DFT results

Q: What does PBE0-D3(BJ)//ωB97X-D3(BJ) give for the gas-phase dissociative electron attachment e⁻ + Mo(NtBu)2(NH2) → Mo(NtBu)2 + NH2⁻ (remark: not checked against measurements; a ground state's spin is unsure)?
A: The thermochemical threshold energy at 0 K is 3.44 eV.

Task: estimate the ωB97M-V//ωB97X-D3(BJ) result for the gas-phase DEA channel Hf(SiCl₃)Cl₃ + e⁻ → HfCl₃ + SiCl₃⁻ (remark: not checked against measurements).
Answer: thermochemical threshold energy at 0 K -0.22 eV

Q: What does PBE0-D3(BJ)//ωB97X-D3(BJ) give for the dissociation of an isolated ZrF₂Cl molecule into ZrF₂ and Cl⁻ upon capture of a free electron (remark: not checked against measurements; a ground state's spin is unsure)?
A: The thermochemical threshold energy at 0 K is 1.80 eV.

Q: What does B2GP-PLYP-D3(BJ)//ωB97X-D3(BJ) give for the dissociative (e,2e) ionization of gas-phase Co(CO)(NO)(N₂) to N₂⁺ and neutral Co(CO)(NO) (remark: not checked against measurements)?
A: The thermochemical threshold energy at 0 K is 16.21 eV.

Task: estimate the PBE0-D3(BJ)//ωB97X-D3(BJ) result for the gas-phase dissociative ionization e⁻ + MoCp(NH2)2 → Mo(NH2)2 + Cp⁺ + 2 e⁻ (remark: not checked against measurements; a ground state's spin is unsure).
Answer: thermochemical threshold energy at 0 K 11.58 eV

Task: estimate the PBE0-D3(BJ)//ωB97X-D3(BJ) result for the gas-phase ion-pair formation e⁻ + AsH(iPr) → AsH⁻ + iPr⁺ + e⁻ (remark: not checked against measurements).
Answer: thermochemical threshold energy at 0 K 8.59 eV

Q: What does PBE0-D3(BJ)//ωB97X-D3(BJ) give for the gas-phase dissociative ionization e⁻ + AlH2(SMe) → AlH(SMe) + H⁺ + 2 e⁻ (remark: not checked against measurements)?
A: The thermochemical threshold energy at 0 K is 16.99 eV.

Q: What does PBE0-D3(BJ)//ωB97X-D3(BJ) give for the gas-phase dipolar dissociation e⁻ + HfF₄(PH₃) → HfF₄⁻ + PH₃⁺ + e⁻ (remark: not checked against measurements)?
A: The thermochemical threshold energy at 0 K is 9.72 eV.

Task: estimate the PBE0-D3(BJ)//ωB97X-D3(BJ) result for the gas-phase DEA channel Ge(SiH₃)₄ + e⁻ → Ge(SiH₃)₃ + SiH₃⁻ (remark: not checked against measurements).
Answer: thermochemical threshold energy at 0 K 1.61 eV

Q: What does B2GP-PLYP-D3(BJ)//ωB97X-D3(BJ) give for the gas-phase dissociative electron attachment e⁻ + BMeBr → BMe + Br⁻ (remark: not checked against measurements)?
A: The thermochemical threshold energy at 0 K is 0.11 eV.

Q: What does ωB97M-V//ωB97X-D3(BJ) give for dissociative electron attachment to gas-phase TiF(OH)₂ producing TiF(OH)⁻ and OH (remark: not checked against measurements)?
A: The thermochemical threshold energy at 0 K is 4.34 eV.

Task: estimate the r²SCAN-D4//ωB97X-D3(BJ) result for the gas-phase ion-pair formation e⁻ + SiH2(nPr) → SiH(nPr)⁺ + H⁻ + e⁻ (remark: not checked against measurements).
Answer: thermochemical threshold energy at 0 K 10.00 eV